{"compound": "monoclinic hafnium(IV) oxide", "system": "pair made of Lu replacing Hf and Ti replacing Hf, charge +2, spin 3/2, about C1 symmetry, nucleus: O with 2 Hf at 2.17 to 2.19 Å, 1 Ti at 2.21 Å and 2 O at 2.47 to 2.48 Å, 2.47 Å from the atom with the most spin", "method": "r2SCAN on HSE06 geometries", "remark": "in a test radical the isotropic part was over 25% off the all-electron value", "isotropic ¹⁷O HFCC [MHz]": -27.4, "¹⁷O anisotropic hfi parameter (A∥ − a)/2 [MHz]": -34.4}
{"compound": "monoclinic ZrO2", "space_group": "P21/c", "system": "Ge on Zr's site next to Si on Zr's site, charge -1, spin 1/2, about C1 symmetry, nucleus: O with 3 Zr at 2.15 to 2.29 Å and 1 Ge at 2.36 Å, 2.36 Å from the atom with the most spin", "method": "r2SCAN on HSE06 geometries", "remark": "this charge is never the stable one; in a test radical the isotropic part was over 25% off the all-electron value", "isotropic ¹⁷O HFCC [MHz]": -60.2, "¹⁷O anisotropic hfi parameter (A∥ − a)/2 [MHz]": -14.3}
{"compound": "theta-aluminum(III) oxide", "system": "pair made of N replacing O and N replacing O, charge -1, spin 1/2, on the O site with 3 Al at a mean 1.79 Å and the O site with 3 Al at a mean 1.79 Å, about C2h symmetry, nucleus: O with 4 Al at 1.80 to 2.05 Å, 2.79 Å from the atom with the most spin, mean of 4 alike", "method": "DFT-HSE06", "remark": "this charge is never the stable one", "isotropic ¹⁷O HFCC [MHz]": 3.97, "¹⁷O anisotropic hfi parameter (A∥ − a)/2 [MHz]": -0.14, "¹⁷O quadrupolar coupling constant CQ [MHz]": 1.19, "asymmetry parameter of the electric-field-gradient (EFG) tensor": 0.66, "N↑ − N↓ in the atom's Voronoi cell [electrons]": -0.003, "PAW-sphere p spin population of the atom [electrons]": -0.001}
{"compound": "HfZrO4", "space_group": "Pc", "system": "F on O's site next to La on Hf's site, polar orthorhombic phase, Hf and Zr in alternate (001) planes, charge -1, spin 1/2, on the O site with 1 Hf and 2 Zr at a mean 2.11 Å, about C1 symmetry, nucleus: O with 2 Zr at 2.14 to 2.15 Å and 2 Hf at 2.14 to 2.19 Å, 2.15 Å from the atom with the most spin", "method": "DFT-HSE06", "isotropic ¹⁷O HFCC [MHz]": -3.30, "¹⁷O anisotropic hfi parameter (A∥ − a)/2 [MHz]": -7.10, "¹⁷O quadrupolar coupling constant CQ [MHz]": -0.77, "asymmetry parameter of the electric-field-gradient (EFG) tensor": 0.70, "N↑ − N↓ in the atom's Voronoi cell [electrons]": 0.087, "PAW-sphere p spin population of the atom [electrons]": 0.021}